MnCoAs2P2 (P2/m) (1 + 1 superlattice) was studied in SCAN (remark: doubtful: it includes the strain energy of another functional's geometry), where its ΔE<sub>f</sub> equals -0.31 eV/atom.
Within rev-vdW-DF2, AuLuGe (P6<sub>3</sub>mc) is found to have a ΔE<sub>f</sub> of -0.77 eV/atom.
Cu<sub>4</sub>YCeSi<sub>2</sub>Ge<sub>2</sub> (P4mm) (1/1 superlattice) was studied in DFT (PBE), where its ΔE<sub>f</sub> equals -0.54 eV/atom.
cubic Laves phase SrPd2 (Fd-3m) was studied in DFT (PBEsol) (remark: doubtful: it includes the strain energy of another functional's geometry), where its ΔE<sub>f</sub> equals -0.61 eV/atom.